Simulation summary

formula  space group  system  functional  remark  result
C₆H₃F₃  C2/c  under 4.5 GPa pressure  LDA  doubtful  hole effective mass (harmonic mean over directions) 3.880 m_e
KPb₂Rb₃Zn₂  Pm  -  r²SCAN  -  hole effective mass (harmonic mean over directions) 1.063 m_e
Li₆O₆U  R3̄m  -  PBEsol+U+SOC  -  hole effective mass (harmonic mean over directions) 2.459 m_e
CdCl₁₂Cs₄Sc₂  R3̄m  -  GGA-PBEsol  doubtful  hole effective mass (harmonic mean over directions) 1.700 m_e
Ir2SbAsS2  P21  +4.5% shear strain between [100] and [010]  r²SCAN  doubtful  hole effective mass (harmonic mean over directions) 0.507 m_e
Ag₂MgSe₄Zr  I4̄  constrained to the MgAg₂TiSe₄ lattice  r2SCAN+D3(BJ)  -  hole effective mass (harmonic mean over directions) 1.032 m_e
C₄H₅NO₃  P2₁2₁2₁  under 4 GPa pressure  MS1  doubtful  hole effective mass (harmonic mean over directions) 7.653 m_e
InAlS2  Cm  -  TM  -  hole effective mass (harmonic mean over directions) 0.402 m_e
Al₂BaO₆Zr  R32  -  SCAN  -  hole effective mass (harmonic mean over directions) 1.058 m_e
Cu2Tl2SiGeSe8  C2  -  r²SCAN  -  hole effective mass (harmonic mean over directions) 0.253 m_e
MgN₂Si  Cm  constrained to the MgGeN₂ lattice  GGA-PBEsol  doubtful  hole effective mass (harmonic mean over directions) 1.426 m_e
MgS₄Se₂Zn₅  P3m1  under 2 GPa pressure  r2SCAN+D4  -  hole effective mass (harmonic mean over directions) 0.460 m_e
Cd₂Mg₂SSe₂Te  Amm2  -  vdW-DF-C09  -  hole effective mass (harmonic mean over directions) 0.357 m_e
C6H14N4O4Te2  P-1  -  rVV10  -  hole effective mass (harmonic mean over directions) 1.373 m_e; polycrystalline shear modulus in the Voigt-Reuss-Hill approximation 3.99 GPa; Hill Young's modulus EH 10.63 GPa; Poisson's ratio (Voigt–Reuss–Hill average) 0.333
Kr  P6₃/mmc  -  r2SCAN+D3(BJ)  -  hole effective mass (harmonic mean over directions) 2.256 m_e
C₉H₁₀P₂  P2₁  -  r2SCAN+D3(BJ)  doubtful  hole effective mass (harmonic mean over directions) 5.457 m_e